DFT results

| Compound | Space group | Case | Method | Remark | Result |
|---|---|---|---|---|---|
| Cu7In6TiO14 | R-3 | - | r2SCAN meta-GGA | the magnetic order is undecided | net spin moment 0.0 Bohr magnetons per atom |
| TaN2 | C2/m, monoclinic | - | r2SCAN meta-GGA | - | volume per atom 15 Å^3/atom |
| Ru3Ge7 | Im-3m, cubic | - | r²SCAN+DMFT at 600 K with a fixed double counting, paramagnetic | - | DMFT gap in the paramagnetic phase 0.0 eV; effective mass enhancement from dynamical mean-field theory 1.04; Sommerfeld constant per formula unit calculated within DMFT 9.2 mJ/(mol K²); largest equal-time local moment along one axis in DMFT 1.44 μB; maximum single-axis long-lived local moment of the paramagnetic phase from DMFT 0.04 μB |
| Cu4(SO4)Te | P1 | - | r²SCAN+rVV10 | - | theoretical electronic band gap 0.0 eV |
| LiHgInSb2 | R3m, rhombohedral | - | r²SCAN+rVV10 | - | volume per atom 29 Å^3/atom |
| CuZr2O5 | P-1, triclinic | - | r2SCAN meta-GGA | - | net spin moment 0.0 Bohr magnetons per atom |
| wurtzite BeTe | P63mc | - | r2SCAN meta-GGA | - | volume per atom 23 Å^3/atom |
| MnSnS2 | Pm | - | r²SCAN+rVV10 | - | theoretical electronic band gap 1.1 eV |
| SrCaRuH6 | F-43m, cubic | - | r2SCAN meta-GGA | the crystal is unstable | reaction energy for H2 evolution 2.03 eV per molecule |
| LiB3O2N2 | P-4m2, tetragonal | - | r2SCAN meta-GGA | - | enthalpy of formation -1.9 eV/atom |
| Ti5W3In2 | Cmmm, orthorhombic | - | r2SCAN meta-GGA | - | enthalpy of formation -0.2 eV/atom |
| LaCmAu2 | Pmmn, orthorhombic | - | r2SCAN meta-GGA | - | theoretical electronic band gap 0.0 eV |
| InTe2 | P21/c | - | r²SCAN+rVV10 | - | crystallographic density D_x 5.86 g/cm^3; ΔE vs. competing phases 27 meV/atom; crystal binding energy relative to isolated atoms 2.88 eV/atom |
| Co7Ge3 | C2/m, monoclinic | (001) face | r2SCAN meta-GGA | - | surface energy 1.5 J/m^2 |
| CaSi2Sb | P21 | - | r2SCAN meta-GGA | - | crystallographic density D_x 3.52 g/cm^3; ΔE vs. competing phases 294 meV/atom; crystal binding energy relative to isolated atoms 3.75 eV/atom |
| orthorhombic MnFeP | - | - | r2SCAN meta-GGA | - | crystallographic density D_x 6.78 g/cm^3; ΔE vs. competing phases 36 meV/atom; crystal binding energy relative to isolated atoms 4.26 eV/atom; density of states at the Fermi level 0.19 per eV per atom |